1. bare TiN(100), (1,3-cyclohexadiene)(p-cymene)ruthenium adsorbed on a full inhibitor layer of acetylacetone (enol) (bound by Hacac → C5H7O2* + ½ H2; 3.4 per nm²), less one molecule per cell,, 1.78 nm² cell: transition-state theory on r2SCAN+rVV10 (remark: not checked against measurements; its electronic state is in doubt; with estimated vibrations) log10 of the molecular desorption rate constant in s⁻¹ at 150 °C 12.6
2. amorphous HfO₂ surface bearing 6.7 OH groups per nm², reaction GaCl3 → GaCl2* + Cl* at a full inhibitor layer of (dimethylamino)trimethylsilane (bound by SiMe3(NMe2) + H* → SiC3H9* + C2H7N; 2.5 per nm²), supercell area of 1.19 nm²: r2SCAN+rVV10 (remark: one patch of a glass that a learned potential made) d(Ga–O) of the reacting pair at the TS 1.88 angstrom, d(Cl–Hf) of the reacting pair at the TS 2.79 angstrom, d(Ga–Cl) of the reacting pair at the TS 3.05 angstrom
3. bare Ru(0001), reaction [C5H14NSi]* + HfCp2Me2 → Me* + [C5H14NSi]Hf(C5H5)2Me* (HfCp2Me2 = bis(cyclopentadienyl)dimethylhafnium) at a full inhibitor layer of (dimethylamino)trimethylsilane (bound by SiMe3(NMe2) → SiC5H14N* + ½ H2; 1.9 per nm²), less one molecule per cell,, 1.57 nm² cell: r2SCAN+rVV10 (remark: not checked against measurements) ΔE, separated reactants → adsorbed products -0.38 eV
4. methylated amorphous SiO2 (a model of SiOCH), with 2.8 Si-CH3 and 1.4 OH per nm², carrying the product of O-H* + Mo(PhEt)2 → O-Mo(PhEt)(PhEt·H)*, reaction Mo(PhEt)(PhEt·H)* + H2 → MoH(PhEt)(PhEt·H)* + H* (with that H on an atom that held the fragment), 1.45 nm² cell: optB88-vdW//r2SCAN+rVV10 (remark: not checked against measurements; a lower path may exist; one patch of a glass that a learned potential made; the precursor's own reaction is doubtful; the slab may have a lower form) barrier height measured from the adsorbed state 1.17 eV, saddle-point energy relative to the isolated reactants 1.07 eV
5. amorphous Si3N4 with 4.3 NH2 and 4.3 NH per nm², reaction N-H* + MoCl5 → N-MoCl4* + HCl at a full inhibitor layer of phenol (bound by phenol → C6H5O* + H*; 1.7 per nm²), less one molecule per cell,, 1.16 nm² cell: r2SCAN+rVV10 (remark: not checked against measurements; its edge-sharing tetrahedra may be unusually reactive; one patch of a glass that a learned potential made; the slab has a lower form) saddle-point energy relative to the isolated reactants -0.93 eV, transition-state energy difference between the inhibited and uninhibited surfaces (inhibited − uninhibited, each at its best site) 0.06 eV, ΔE, separated reactants → adsorbed products -1.26 eV, ΔE, separated reactants → separated products -0.92 eV
6. bare W(110), MoO2Br2 adsorbed on a full inhibitor layer of aniline (bound by aniline → C6H6N* + ½ H2; 2.7 per nm²), less one molecule per cell,, 1.48 nm² cell: optB88-vdW//r2SCAN+rVV10 (remark: not checked against measurements) adsorption energy of the intact molecule, negative when bound -5.31 eV
7. hydroxyl-covered wurtzite ZnO(0001) (bridging OH coverage 5.6 nm⁻²), reaction O-H* + HfCl4 → O-HfCl3* + HCl at a full inhibitor layer of aniline (bound by aniline + OH* → C6H6N* + H2O; 4.9 per nm²), less one molecule per cell,, in-plane cell area 1.44 nm², pressure of the gas 10 Pa: transition-state theory on HSE06-D3(BJ)//r2SCAN+rVV10 (remark: not checked against measurements; from a constrained structure, not a true saddle; the polar slab has an unscreened field; the reference layer relaxed to a lower form; the true top may be higher; with estimated vibrations) lg(k/s⁻¹) for the reaction starting from the adsorbed state, 250 °C -1.6
8. bare (111) face of copper, reaction Ir(MeCp)(chd) → Ir(MeCp)* + chd* (Ir(MeCp)(chd) = (1,3-cyclohexadiene)(methylcyclopentadienyl)iridium), in-plane cell area 0.88 nm², pressure of the gas 10 Pa: transition-state theory on r2SCAN+rVV10 (remark: this method missed its lab check on sticking probabilities; with estimated vibrations) log10 of the forward prefactor in s⁻¹ at 250 °C, with the adsorbed state as the initial state 12.8, lg(k/s⁻¹) for the reaction starting from the adsorbed state, 250 °C 3.4
9. amorphous MoO3 with 4.1 OH per nm² (a model of molybdenum's native oxide), carrying the product of O-H* + Ru(tmm)(CO)3 → O-Ru(CO)3(tmm·H)*, reaction Ru(CO)3(tmm·H)* + H2 → RuH(CO)3(tmm·H)* + H* (with that H on an atom that held the fragment), supercell area of 1.46 nm²: optB88-vdW//r2SCAN+rVV10 (remark: not checked against measurements; a lower path may exist; one patch of a glass that a learned potential made; the path was followed in a higher electronic state) barrier height measured from the adsorbed state 1.95 eV, saddle-point energy relative to the isolated reactants 1.74 eV
10. AlN(0001), with NH2 on three in four of the top Al atoms and NH3 on the rest, carrying the product of Mo(PhEt)2 → Mo(PhEt)* + PhEt, H2 adsorbed, in-plane cell area 1.00 nm², pressure of the gas 10 Pa: transition-state theory on r2SCAN+rVV10 (remark: not checked against measurements; its electronic state is in doubt; the polar slab has an unscreened field; the precursor's own reaction is doubtful) log10(θ) at adsorption-desorption equilibrium for the intact molecule, 250 °C, reactions ignored -7.0
11. a-WO₃ surface (4.1 OH nm⁻²) representing the native oxide of tungsten, reaction MoCl5 → MoCl4* + Cl* at a full inhibitor layer of acetic acid (bound by AcOH + OH* → C2H3O2* + H2O; 3.4 per nm²), less one molecule per cell,, in-plane cell area 1.46 nm², pressure of the gas 10 Pa: transition-state theory on rev-vdW-DF2//r2SCAN+rVV10 (remark: not checked against measurements; a higher saddle may lie on the way; an unconfirmed saddle; one patch of a glass that a learned potential made; with estimated vibrations) Arrhenius Ea of the reaction from the adsorbed state at 400 °C 0.59 eV, lg(k/s⁻¹) for the reaction starting from the adsorbed state, 400 °C 8.1, log kb (base 10, backward reaction, s⁻¹) at 400 °C 7.0, log10 of the site-normalised forward rate (s⁻¹) at 400 °C, reverse step neglected 1.2
12. bare Mo(110), reaction MoO2Cl2 → MoO2Cl2* (between the inhibitors) at a full inhibitor layer of butanethiol (bound by BuSH → C4H9S* + ½ H2; 5.9 per nm²), less one molecule per cell,, 1.54 nm² cell, gas at 10 Pa: transition-state theory on rev-vdW-DF2//r2SCAN+rVV10 (remark: not checked against measurements; from a constrained structure, not a true saddle; the adsorbed precursor is ionized, so this holds only at about one per cell; the top may be a constrained point on the way into the layer; with estimated vibrations) log10 of the net rate per site in s⁻¹ at 250 °C, ignoring competing reactions 2.1, log10 of the net rate per site in s⁻¹ at 400 °C, ignoring competing reactions 1.5, log10 of the net rate per site in s⁻¹ at 550 °C, ignoring competing reactions 1.2
13. bare TaN(100) (cubic, distorted), MoCl5 adsorbed on a full inhibitor layer of bis(dimethylamino)dimethylsilane (bound by SiMe2(NMe2)2 → SiC4H12N* + C2H6N*; 1.3 per nm²), supercell area of 1.54 nm²: rev-vdW-DF2//r2SCAN+rVV10 (remark: not checked against measurements; its electronic state is in doubt; the ideal slab's distortion is peculiar to this cell) adsorption energy of the intact molecule, negative when bound -5.30 eV
14. amorphous Si2N2O with 1.7 NH2, 3.4 OH and 3.4 NH per nm², reaction O-[C3H9Si]* + Ru(EtCp)2 → O-Ru(EtCp)* + [C3H9Si]EtCp (Ru(EtCp)2 = bis(ethylcyclopentadienyl)ruthenium) at a full inhibitor layer of (dimethylamino)trimethylsilane (bound by SiMe3(NMe2) + H* → SiC3H9* + C2H7N; 2.5 per nm²), less one molecule per cell,, 1.18 nm² cell, gas at 10 Pa: transition-state theory on r2SCAN+rVV10 (remark: not checked against measurements; a higher saddle may lie on the way; from a constrained structure, not a true saddle; its edge-sharing tetrahedra may be unusually reactive; one patch of a glass that a learned potential made; the slab has a lower form; with estimated vibrations) log10 of the net rate per site in s⁻¹ at 150 °C, ignoring competing reactions -41.8, log10 of the net rate per site in s⁻¹ at 250 °C, ignoring competing reactions -34.1, log10 of the net rate per site in s⁻¹ at 350 °C, ignoring competing reactions -28.8
15. amorphous Al₂O₃ surface bearing 7.2 OH groups per nm², reaction O-[C3H9Si]* + InCp → O-In* + [C3H9Si]C5H5 (InCp = (cyclopentadienyl)indium) at a full inhibitor layer of (dimethylamino)trimethylsilane (bound by SiMe3(NMe2) + H* → SiC3H9* + C2H7N; 2.7 per nm²), supercell area of 1.11 nm²: optB88-vdW//r2SCAN+rVV10 (remark: not checked against measurements; one patch of a glass that a learned potential made; the slab has a lower form) ΔE, separated reactants → adsorbed products 0.86 eV, ΔE, separated reactants → separated products 1.78 eV
16. wurtzite CoO(0001) with 5.7 bridging OH per nm² (a model of cobalt's native oxide), reaction O-H* + Hf(NMe2)4 → O-Hf(NMe2)3* + HNMe2 (Hf(NMe2)4 = tetrakis(dimethylamido)hafnium) at a full inhibitor layer of (dimethylamino)trimethylsilane (bound by SiMe3(NMe2) + H* → SiC3H9* + C2H7N; 2.8 per nm²), less one molecule per cell,, 1.40 nm² cell: optB88-vdW//r2SCAN+rVV10 (remark: not checked against measurements; this method nearly closes the oxide's gap) saddle-point energy relative to the isolated reactants -0.61 eV, barrier height measured from the adsorbed state 0.06 eV, ΔE, separated reactants → adsorbed products -1.49 eV, ΔE, separated reactants → separated products -1.22 eV